r2SCAN+rVV10 gives the reaction Si-CH3 + HCl → Si-Cl + CH4 of one molecule with one Si-CH3 bond in amorphous SiCN:H with a hydrogen content of 39 at.% (simulation cell Si36N22C28H54) (at one 1.87 Å bond picked as typical, with the attacked Si bonded to 4 C, and the leaving C to 3 H and 1 Si at angles of 111°, 111° and 112° to the bond, with the molecule beside it, before it reacts) (remark: the glass is a bond-switching model) a Bader charge of the attacked Si of 2.82 e, a Bader charge of the leaving C of -0.73 e, a Bader charge of the molecule's Cl of -0.50 e and a Bader charge of the transferred H of 0.40 e.

TASK on r2SCAN geometries predicts that heavily Bi-doped 4H-SiC (P6_3mc) with 2.78% substitution on the Si sublattice (1.3×10²¹ cm⁻³) (neutral impurity under periodic boundary conditions, cubic-like (k) site surrounded by 4 C, site-symmetry group 3m, cell held at the undoped r2SCAN lattice, without spin-orbit coupling) (remark: not checked against measurements; another form is close in energy, and other methods may prefer it; its carriers are neither clearly free nor bound) has a shift on doping of the lowest level into which the conduction band edge splits of -0.344 eV, a spectral weight of the lowest level into which the conduction band edge splits of 44 %, a shift on doping of the second-lowest level into which the conduction band edge splits of 0.031 eV and a spectral weight of the second-lowest level into which the conduction band edge splits of 47 %.

RPBE//rev-vdW-DF2 predicts that the reaction CH2OH* → CH2* + OH* on Si/Ti-terminated C54-TiSi2(131) (axes a < b < c) has an activation barrier from the adsorbed reactant of 0.42 eV.

hybrid DFT (HSE06) predicts that interstitial H next to interstitial O in alpha-quartz SiO2 (P3221) (net spin 0 μB at charge +1 and 1 μB at charge 0, in a metastable form at charge 0) (remark: a lower electronic state was found; the carrier changes its orbital on the way; one vibration describes it poorly; from an extrapolated curve; such barriers missed their lab check, and real ones can be far lower) has a classical capture barrier from the configuration-coordinate curves (electron capture at charge +1) of 0.00 eV.